Computed values

Q: What does DFT (r2SCAN) give for tetragonal ordered RhIn0.2Ga0.8 in P4/mmm?
A: The plasma frequency is 4.79 eV, the rms Fermi velocity is 6.94 ×10⁵ m/s, the resistivity times mean free path is 17.3 ×10⁻¹⁶ Ω m², the lowest plasma frequency is 4.65 eV, the highest plasma frequency is 4.85 eV and the resistivity times mean free path along best axis is 17.1 ×10⁻¹⁶ Ω m².

Q: What does DFT (r2SCAN) give for orthorhombic Mg5Cu6Zn in Immm?
A: The plasma frequency is 7.17 eV, the rms Fermi velocity is 10.5 ×10⁵ m/s, the resistivity times mean free path is 10.5 ×10⁻¹⁶ Ω m², the lowest plasma frequency is 6.46 eV, the highest plasma frequency is 7.51 eV and the resistivity times mean free path along best axis is 9.58 ×10⁻¹⁶ Ω m².

Q: What does DFT (r2SCAN) give for rhombohedral Hf2WMn3 in R-3m?
A: The plasma frequency is 3.64 eV, the rms Fermi velocity is 4.37 ×10⁵ m/s, the resistivity times mean free path is 17.0 ×10⁻¹⁶ Ω m², the lowest plasma frequency is 3.25 eV, the highest plasma frequency is 4.31 eV and the resistivity times mean free path along best axis is 12.4 ×10⁻¹⁶ Ω m².

Task: estimate the DFT (r2SCAN) result for rhombohedral Ba6IrPdAg2 in R3.
Answer: plasma frequency 1.96 eV, rms Fermi velocity 2.81 ×10⁵ m/s, resistivity times mean free path 39.5 ×10⁻¹⁶ Ω m², lowest plasma frequency 1.90 eV, highest plasma frequency 2.06 eV and resistivity times mean free path along best axis 37.6 ×10⁻¹⁶ Ω m²

Q: What does DFT (r2SCAN) give for tetragonal FeRh2Pt in I-4m2?
A: The plasma frequency is 4.53 eV, the rms Fermi velocity is 3.33 ×10⁵ m/s, the resistivity times mean free path is 9.55 ×10⁻¹⁶ Ω m², the lowest plasma frequency is 4.29 eV, the highest plasma frequency is 4.64 eV and the resistivity times mean free path along best axis is 9.34 ×10⁻¹⁶ Ω m².

Task: estimate the DFT (r2SCAN) result for YRhCu4 in F-43m.
Answer: plasma frequency 3.76 eV, rms Fermi velocity 3.68 ×10⁵ m/s and resistivity times mean free path 14.3 ×10⁻¹⁶ Ω m²

Q: What does DFT (r2SCAN) give for monoclinic MgIn5 in C2/m?
A: The plasma frequency is 8.18 eV, the rms Fermi velocity is 12.9 ×10⁵ m/s, the resistivity times mean free path is 10.0 ×10⁻¹⁶ Ω m², the lowest plasma frequency is 8.07 eV, the highest plasma frequency is 8.24 eV and the resistivity times mean free path along best axis is 9.91 ×10⁻¹⁶ Ω m².

Q: What does DFT (r2SCAN) give for tetragonal YSc2Ru in P4/mmm?
A: The plasma frequency is 3.27 eV, the rms Fermi velocity is 3.08 ×10⁵ m/s, the resistivity times mean free path is 15.1 ×10⁻¹⁶ Ω m², the lowest plasma frequency is 2.96 eV, the highest plasma frequency is 3.82 eV and the resistivity times mean free path along best axis is 12.6 ×10⁻¹⁶ Ω m².